r²SCAN+SOC gives LaThN2I (P21/m, no. 11) (remark: doubtful) a hole mass (harmonic mean over directions) of 1.647 m_e.

MACE-MPA-0 (machine-learned potential) predicts that BaCa2LaIr (P4/mmm, no. 123) (remark: without LO-TO splitting) has a highest zone-center phonon of 190 cm-1.

HISS+SOC predicts that In4Ge2TeS (I-4, no. 82) has a computed band gap of 0.66 eV.

BEEF-vdW predicts that LaSc2F3At6 (Cm) (on the lattice of LaY2F3At6) (remark: doubtful: this method may have relaxed the cell to another structure than the given one) has a computed band gap of 1.38 eV.

TASK predicts that Ba2RuInO6 (Fm-3m, no. 225) (remark: not the ground state; doubtful) has a hole mass (harmonic mean over directions) of 2.252 m_e.

r²SCAN gives RhAsTe (Pca21, no. 29) a volume of 19.9 Å³/atom.

GGA-PBEsol gives Ta2Li (P21/m, no. 11) a lowest optical phonon at the zone centre (negative if imaginary) of 43.62 cm⁻¹.

WC gives YPd2AlGa2 (P-3m1, no. 164) (at the lattice parameters of YPd2ZnGa2) a computed band gap of 0.00 eV.

r²SCAN predicts that Hf3In (Pm-3n) has a formation energy of -0.14 eV/atom.

GGA-PBEsol gives Zr3RhZn3Ge2 (P-62m, no. 189) a lowest optical phonon at the zone centre (negative if imaginary) of 116.2 cm⁻¹, a resistivity from phonons at 300 K (in the basal plane) of 38.25 μΩ cm, a resistivity from phonons at 300 K (along c) of 33.34 μΩ cm, an electron-phonon coupling constant λ of 0.271 and an electrons' mean free path at 300 K of 7.359 nm.

HSE gives Mg4Te7O (R3, no. 146) an electron effective mass of 0.54 m_e.

LDA gives Cs3LaLu2S6 (Cm) a formation energy of -1.95 eV/atom.

HSE gives Nb3W3Ge2Si (P-62m, no. 189) a bulk modulus of 244 GPa.

DD-RSH-CAM gives 3R-WS2 (R3m) (+4.5% shear strain between [11-20] and [0001]) a computed smallest direct gap of 2.490 eV. In experiments on unstrained WS2 (3R, R3m), the smallest direct gap is 2.06 eV (77 K, A exciton transition energy, exciton binding not added).

HSE predicts that Cs6OTe2 (Fm-3m, no. 225) has a volume of 43.8 Å³/atom.

r²SCAN gives PdAuAgIn2 (P3m1, no. 156) (at the lattice parameters of NiAuAgIn2) a mean distance to the nearest neighbour of 2.716 Å and a mean distance from the Pd site to its 11 nearest neighbours of 2.854 Å.